Computed values

We ran harmonic transition-state theory on rev-vdW-DF2 on the reaction SiH4* → SiH3* + H* on Ni/Si-terminated NiSi(111) precovered with 1.9 Me-amd per nm² (1.54 nm² cell, Me-amd: N,N'-dimethylacetamidinate) (remark: this method missed its lab check on clean surfaces' barriers; the layer rearranges into a higher form than its reference, and a lower one may exist; the search may have missed a lower arrangement of the layer) and found that its log10 of the reverse rate constant in s⁻¹ at 300 °C, per site at unit coverages is 1.3.

When the elementary step *H2O → *OH + *H on Rh(211) in the presence of 1.7 adsorbed MeCp per nm² (surface cell area 1.78 nm²) is calculated with harmonic transition-state theory on optB88-vdW//rev-vdW-DF2 (remark: the same calculation in rev-vdW-DF2 missed its lab check on clean surfaces' barriers; the layer has a lower arrangement that the search missed; counts from the reactant's rearranged layer), the log10 of the reverse rate constant in s⁻¹ at 300 °C, per site at unit coverages is 2.0.

We ran harmonic transition-state theory on RPBE//rev-vdW-DF2 on HCOOH* dissociating to HCO* + OH* on Ru(0001) carrying 1.3 preadsorbed (Cp) per square nanometre (surface cell area 1.59 nm²) (remark: an adsorbed state may be short-lived) and found that its log10 of the reverse rate constant in s⁻¹ at 300 °C, per site at unit coverages is 5.5.

We ran harmonic transition-state theory on rev-vdW-DF2 on the reaction CO* → C* + O* on Mo(110) precovered with 10.7 F per nm² (1.12 nm² cell) (remark: this method missed its lab check on clean surfaces' barriers; the layer has a lower arrangement that the search missed) and found that its log10 of the reverse rate constant in s⁻¹ at 300 °C, per site at unit coverages is -12.0.